DFT results

FrAgCu2S2 (space group C2/c) (P-1 order) was studied in PET-MAD-S 1.6 (machine-learned potential) (remark: doubtful: it relaxed to a cell whose proportions differ from the given one's by over 8%), where its polycrystalline shear modulus in the Voigt-Reuss-Hill approximation equals 6.42 GPa, its modulus of elasticity (Hill average) equals 16.47 GPa, its maximum zone-centre vibrational frequency of the computational cell equals 395.5 1/cm, its Hill-averaged Poisson ratio equals 0.283, its speed of sound (longitudinal, polycrystalline) equals 2.094 km s⁻¹ and its vt (polycrystal) equals 1.152 km s⁻¹.

Within PET-OMat-S (machine-learned potential), Cd6ZnS2Se5 (space group R3m) is found to have a polycrystalline shear modulus in the Voigt-Reuss-Hill approximation of 17.07 GPa, a modulus of elasticity (Hill average) of 45.76 GPa, an elastic stiffness c11 of 74.24 GPa, an elastic stiffness c12 of 35.63 GPa, an elastic stiffness c13 of 31.97 GPa and an elastic stiffness c33 of 83.03 GPa.

Within r²SCAN, GaAl4N5 (space group Imm2) (lattice fixed to that of InAl4N5) is found to have a polycrystalline shear modulus in the Voigt-Reuss-Hill approximation of 123.8 GPa, a modulus of elasticity (Hill average) of 295.9 GPa, a Hill-averaged Poisson ratio of 0.195, a speed of sound (longitudinal, polycrystalline) of 9.473 km s⁻¹ and a vt (polycrystal) of 5.830 km s⁻¹.

Sc2RuAu (space group Fm-3m) (lattice fixed to that of Sc2RuPd) was studied in PET-MAD-S 1.6 (machine-learned potential), where its polycrystalline shear modulus in the Voigt-Reuss-Hill approximation equals 40.21 GPa, its modulus of elasticity (Hill average) equals 111.2 GPa, its elastic stiffness c11 equals 185.0 GPa, its elastic stiffness c12 equals 144.1 GPa, its elastic stiffness c44 equals 63.02 GPa and its Hill-averaged Poisson ratio equals 0.383.

LuCr2AlO6 (space group R3) (lattice fixed to that of ScCr2AlO6) was studied in HSEsol, where its polycrystalline shear modulus in the Voigt-Reuss-Hill approximation equals 114.7 GPa, its modulus of elasticity (Hill average) equals 301.0 GPa, its elastic stiffness c11 equals 434.0 GPa, its elastic stiffness c12 equals 228.3 GPa, its elastic stiffness c13 equals 187.6 GPa and its elastic stiffness c33 equals 355.7 GPa.

Sr2In2Bi (space group Cmmm) was studied in MACE-MPA-0 (machine-learned potential) (remark: doubtful: it relaxed to a cell whose proportions differ from the given one's by over 8%), where its polycrystalline shear modulus in the Voigt-Reuss-Hill approximation equals 12.60 GPa, its modulus of elasticity (Hill average) equals 33.06 GPa, its Hill-averaged Poisson ratio equals 0.312, its speed of sound (longitudinal, polycrystalline) equals 2.725 km s⁻¹, its vt (polycrystal) equals 1.426 km s⁻¹ and its Debye temperature (elastic) equals 148.2 K.

Cr2FeN (space group P6_3/mmc) was studied in PET-OMat-S (machine-learned potential), where its polycrystalline shear modulus in the Voigt-Reuss-Hill approximation equals 46.23 GPa, its modulus of elasticity (Hill average) equals 129.5 GPa, its elastic stiffness c11 equals 262.1 GPa, its elastic stiffness c12 equals 180.7 GPa, its elastic stiffness c13 equals 179.2 GPa and its elastic stiffness c33 equals 384.1 GPa.

Within MACE-MPA-0 (machine-learned potential), MgCdZn4O6 (space group Cm) is found to have a polycrystalline shear modulus in the Voigt-Reuss-Hill approximation of 34.18 GPa, a modulus of elasticity (Hill average) of 93.36 GPa, a Hill-averaged Poisson ratio of 0.366, a speed of sound (longitudinal, polycrystalline) of 5.543 km s⁻¹, a vt (polycrystal) of 2.551 km s⁻¹ and a Debye temperature (elastic) of 363.7 K.

Within MACE-MPA-0 (machine-learned potential), scheelite-type PbWO4 (space group I41/a) is found to have a polycrystalline shear modulus in the Voigt-Reuss-Hill approximation of 19.00 GPa, a modulus of elasticity (Hill average) of 52.47 GPa, an elastic stiffness c11 of 101.7 GPa, an elastic stiffness c12 of 66.78 GPa, an elastic stiffness c13 of 59.90 GPa and an elastic stiffness c33 of 88.27 GPa.

Cd4SnSe5 (space group R-3m) was studied in MACE-MPA-0 (machine-learned potential), where its polycrystalline shear modulus in the Voigt-Reuss-Hill approximation equals 22.05 GPa, its modulus of elasticity (Hill average) equals 58.27 GPa, its elastic stiffness c11 equals 82.07 GPa, its elastic stiffness c12 equals 40.16 GPa, its elastic stiffness c13 equals 40.39 GPa and its elastic stiffness c33 equals 82.91 GPa.

Within r2SCAN+D3(BJ), Sb4Se3 (space group R-3m) is found to have a polycrystalline shear modulus in the Voigt-Reuss-Hill approximation of 21.45 GPa, a modulus of elasticity (Hill average) of 53.72 GPa, an elastic stiffness c11 of 91.27 GPa, an elastic stiffness c12 of 27.76 GPa, an elastic stiffness c13 of 25.60 GPa and an elastic stiffness c33 of 31.81 GPa.

Within r²SCAN, HgZn5S5Se (space group P3m1) is found to have a polycrystalline shear modulus in the Voigt-Reuss-Hill approximation of 29.68 GPa, a modulus of elasticity (Hill average) of 78.24 GPa, an elastic stiffness c11 of 110.1 GPa, an elastic stiffness c12 of 52.92 GPa and an elastic stiffness c13 of 44.19 GPa.

Mg6O5Se (space group C2/m) was studied in PBEsol, where its polycrystalline shear modulus in the Voigt-Reuss-Hill approximation equals 70.25 GPa, its modulus of elasticity (Hill average) equals 177.0 GPa, its Hill-averaged Poisson ratio equals 0.260, its speed of sound (longitudinal, polycrystalline) equals 7.588 km s⁻¹ and its vt (polycrystal) equals 4.320 km s⁻¹.

Be4FeGe (space group F-43m) (on the lattice of Be4FeSi) was studied in AM05, where its polycrystalline shear modulus in the Voigt-Reuss-Hill approximation equals 142.4 GPa, its modulus of elasticity (Hill average) equals 348.9 GPa, its elastic stiffness c11 equals 448.3 GPa, its elastic stiffness c12 equals 92.74 GPa, its elastic stiffness c44 equals 122.8 GPa and its Hill-averaged Poisson ratio equals 0.225.

Within SevenNet-0 (machine-learned potential), NiTiSb2O8 (space group Cmmm) is found to have a polycrystalline shear modulus in the Voigt-Reuss-Hill approximation of 81.67 GPa, a modulus of elasticity (Hill average) of 210.7 GPa, a Hill-averaged Poisson ratio of 0.290, a speed of sound (longitudinal, polycrystalline) of 6.899 km s⁻¹, a vt (polycrystal) of 3.754 km s⁻¹ and a Debye temperature (elastic) of 553.7 K.

Within PET-MAD-S 1.6+D3(BJ) (machine-learned potential), Bi2Sb2SeTe5 (space group Cm) is found to have a polycrystalline shear modulus in the Voigt-Reuss-Hill approximation of 16.63 GPa, a modulus of elasticity (Hill average) of 42.25 GPa and a Hill-averaged Poisson ratio of 0.270.